Computed values

cubic NiAl intermetallic [Pm-3m], in compression along [100], other stresses relaxed by r²SCAN (remark: past the first instability in r2SCAN) => true compressive stress at 12% compression 29.3 GPa, true compressive stress at 14% compression 40.4 GPa, true compressive stress at 16% compression 54.0 GPa, true compressive stress at 18% compression 70.1 GPa, true compressive stress at 20% compression 89.7 GPa, true compressive stress at 22% compression 111.5 GPa
rhombohedral lithium niobium oxide (LiNbO3) [R3c], LiNbO3-type structure, in compression along [2-1-10], other stresses relaxed by r²SCAN => true compressive stress at 12% compression 20.1 GPa, true compressive stress at 14% compression 21.2 GPa, true compressive stress at 16% compression 20.4 GPa
Ir [Fm-3m], in compression along [111], other stresses relaxed by r²SCAN (remark: past the first instability in r2SCAN) => true compressive stress at 10% compression 82.8 GPa, true compressive stress at 12% compression 97.1 GPa, true compressive stress at 14% compression 104.9 GPa, true compressive stress at 14.5% compression 105.5 GPa, true compressive stress at 16% compression 103.5 GPa, true compressive stress at 18% compression 41.5 GPa
cubic C [Fd-3m], in compression along [110], other stresses relaxed by RPBE => true compressive stress at 12% compression 191.7 GPa, true compressive stress at 14% compression 237.5 GPa, true compressive stress at 16% compression 288.2 GPa, true compressive stress at 18% compression 343.5 GPa, true compressive stress at 20% compression 399.1 GPa, true compressive stress at 22% compression 435.6 GPa
rhombohedral lithium tantalum oxide (LiTaO3) [R3c], LiNbO3-type structure, in compression along [10-10], other stresses relaxed by GGA-PBEsol => true compressive stress at 12% compression 28.3 GPa, true compressive stress at 14% compression 33.8 GPa, true compressive stress at 16% compression 39.3 GPa